First-principles data

* WMoIrCu5 (space group Amm2, No. 38): MS2 DOS within ~0.4 eV of EF 0.656 states/eV per atom
* isoferroplatinum (Pt3Fe): revPBE (remark: not the ground state; doubtful) DOS within ~0.4 eV of EF 0.981 states/eV per atom, spin polarisation in the vicinity of the Fermi level -33.53 %
* Ni6TlAlN2 (space group P4/mmm), neutral Ni vacancy (14-fold site), 40-atom cell: PBEsol DOS within ~0.4 eV of EF 0.572 states/eV per atom
* VNbO4 (space group I41md, No. 109): WC DOS within ~0.4 eV of EF 0.406 states/eV per atom, spin polarisation in the vicinity of the Fermi level 94.40 %, largest local spin magnetic moment μ_spin 1.692 Bohr magnetons
* RuVF6Cl2 (space group Fm-3m, No. 225): PBE (remark: doubtful: a missing or small moment may come from starting with too little spin, or none) DOS within ~0.4 eV of EF 1.338 states/eV per atom
* NbMoSe3Te (space group P3m1), neutral Se vacancy (site 2 of 3), 24-atom cell: rev-vdW-DF2 DOS within ~0.4 eV of EF 0.331 states/eV per atom
* TaMo3S4Se4 (space group P3m1), As substituting for Se (site 2 of 4), 25% As: MS2 (remark: doubtful: the average over energy may be far from the value at the Fermi level itself, and can even change the other way) DOS within ~0.4 eV of EF 0.393 states/eV per atom
* MoN (space group P63/mmc, No. 194): PBE DOS within ~0.4 eV of EF 0.405 states/eV per atom
* ordered Si0.625Ge0.375 (space group P1, No. 1): revTPSS DOS within ~0.4 eV of EF 0.136 states/eV per atom
* Si3C (space group R-3m, No. 166), neutral vacant silicon site (next to 4 Si), 32-atom cell: PBEsol DOS within ~0.4 eV of EF 0.208 states/eV per atom
* Pt3Ga (space group R-3m, No. 166): PBE DOS within ~0.4 eV of EF 0.580 states/eV per atom
* Ge7Sn3 (space group Imm2): PBEsol DOS within ~0.4 eV of EF 0.073 states/eV per atom
* Ag8OF3 (space group P-3m1): BLYP DOS within ~0.4 eV of EF 0.155 states/eV per atom, E_mix (ref. Ag2F and Ag2O, both P-3m1) -12.05 meV atom⁻¹
* TiSnSe4 (space group P2/m), P substituting for Se (next to 1 Sn and 2 Ti), 1 in 16: PBE+D3(BJ) DOS within ~0.4 eV of EF 0.332 states/eV per atom
* AuCu2AsS4 (space group P-42m, No. 111), germanium substitutional on arsenic, 1 in 4: PBEsol (remark: doubtful) DOS within ~0.4 eV of EF 0.429 states/eV per atom
* TaNb5N6 (space group P-62m): PBEsol DOS within ~0.4 eV of EF 0.202 states/eV per atom
* ordered NiGe0.5Si0.5 (space group Pmc21, No. 26): LDA (VWN) DOS within ~0.4 eV of EF 0.290 states/eV per atom
* TaMoSe4 (space group P-6m2, No. 187), neutral tantalum self-interstitial, 24-atom cell: r2SCAN+D3(BJ) DOS within ~0.4 eV of EF 0.289 states/eV per atom
* ZrCuSiAs (space group P4/nmm, No. 129), hafnium substitutional on zirconium, 1 in 8: WC DOS within ~0.4 eV of EF 0.184 states/eV per atom
* Zr2S3Se (space group P3m1): revTPSS (remark: doubtful) DOS within ~0.4 eV of EF 0.267 states/eV per atom
* GeSiCSn (space group R3m, No. 160), neutral tin-on-silicon antisite defect, 28-atom cell: PBE DOS within ~0.4 eV of EF 0.069 states/eV per atom
* diamond-cubic Ge (space group Fd-3m, No. 227): PBE DOS within ~0.4 eV of EF 0.045 states/eV per atom, Voigt–Reuss–Hill shear modulus 43.41 GPa, Hill-averaged Young's modulus 102.5 GPa, C11 97.45 GPa, C12 31.54 GPa, C44 52.21 GPa [experiment: shear modulus = 54.8 GPa, Young's modulus = 128 GPa, C11 = 129 GPa (single crystal, 300 K), C12 = 48.8 GPa (single crystal, 298 K), C44 = 67.7 GPa (diamond structure, 298 K)]
* NiAs-type CrSb (space group P63/mmc), (11-20) surface, 6.0 Å film: PBEsol DOS within ~0.4 eV of EF 0.659 states/eV per atom, spin polarisation in the vicinity of the Fermi level 20.11 %, largest local spin magnetic moment μ_spin 3.575 Bohr magnetons
* lautite (CuAsS) (space group Pnma, No. 62): LDA DOS within ~0.4 eV of EF 0.100 states/eV per atom
* NbMoS2Se2 (space group P3m1): GFN1-xTB (tight binding) (remark: doubtful: it relaxed to a cell whose proportions differ from the given one's by over 8%) DOS within ~0.4 eV of EF 0.525 states/eV per atom
* Li3Zn (space group Fm-3m), Sn substituting for Zn, 1 in 8: optB88-vdW DOS within ~0.4 eV of EF 0.405 states/eV per atom
* CoNiSi4 (space group R-3m, No. 166), neutral cobalt-on-silicon antisite defect (10-fold site), 24-atom cell: revTPSS DOS within ~0.4 eV of EF 0.341 states/eV per atom, spin polarisation in the vicinity of the Fermi level -9.16 %, total spin moment per cell 2.115 Bohr magnetons, largest local spin magnetic moment μ_spin 1.459 Bohr magnetons
* anti-CdI2-type Ta2C, neutral vacant carbon site, 27-atom cell: LDA DOS within ~0.4 eV of EF 0.429 states/eV per atom
* rocksalt VC (space group Fm-3m, No. 225): r2SCAN+rVV10 DOS within ~0.4 eV of EF 0.546 states/eV per atom
* Zr2CN (space group P4/mmm, No. 123), neutral nitrogen self-interstitial, 32-atom cell: r2SCAN+SOC DOS within ~0.4 eV of EF 0.230 states/eV per atom
* Si2CGe (space group P-4m2, No. 115): GFN1-xTB (tight binding) DOS within ~0.4 eV of EF 0.112 states/eV per atom
* MnP-type WP, neutral vacant phosphorus site, 32-atom cell: r2SCAN DOS within ~0.4 eV of EF 0.486 states/eV per atom